Computed values

When a neutral S atom on Ge's site in bare Ge(001)-2×1 surface (1.28 nm² cell) is calculated with rev-vdW-DF2//r2SCAN+rVV10 (remark: r2SCAN+rVV10 missed its lab check; its electronic state is in doubt; may include the trapping of the dopant's carrier), the E_seg(9→3), site below a dimer row, negative = favourable is -0.80 eV and the segregation energy from the ninth to the fourth atomic layer (between the dimer rows), negative if favourable is -0.26 eV. When a neutral Pb atom on Si's site in clean Si(001)-(2×1) with a top layer of Sb (2.36 nm² cell) is calculated with r2SCAN+rVV10 (remark: this method missed its lab check; includes a rearrangement of the surface), the E_seg(9→3), site below a dimer row, negative = favourable is 0.16 eV.